[r²SCAN+rVV10] Ni2H (space group P-3m1, trigonal) (remark: doubtful: it includes the strain energy of another functional's geometry): formation energy from the elements = 0.03 eV atom⁻¹; vs expt.: NiH0.5 (alloy): formation enthalpy -2.2 kJ/mol (298 K, calorimetry)
[BLYP] SnGe6S5Te2 (space group Imm2, orthorhombic) (remark: doubtful: it includes the strain energy of another functional's geometry): formation energy from the elements = -0.15 eV atom⁻¹
[DFT-r2SCAN] Hf10MoWCu4 (space group Cmmm, orthorhombic) (remark: doubtful: it includes the strain energy of another functional's geometry): formation energy from the elements = 0.02 eV atom⁻¹
[DFT (LDA)] Ba2TiMnSe6 (space group P-3m1) (remark: not the ground state; doubtful: it includes the strain energy of another functional's geometry): formation energy from the elements = -1.39 eV atom⁻¹
[PET-OMat-S (machine-learned potential)] Zr2CoNi (space group P21/m, monoclinic): formation energy from the elements = -0.42 eV atom⁻¹
[DFT-HSE06] CrRh2 (space group P63/mmc) (remark: doubtful: it includes the strain energy of another functional's geometry): formation energy from the elements = 0.26 eV atom⁻¹
[LAK] Zr3Ti3CoS2 (space group P-62m, hexagonal) (remark: doubtful: it includes the strain energy of another functional's geometry): formation energy from the elements = -0.77 eV atom⁻¹
[DFT-r2SCAN] LaCoPoO6 (space group P312): formation energy from the elements = -1.79 eV atom⁻¹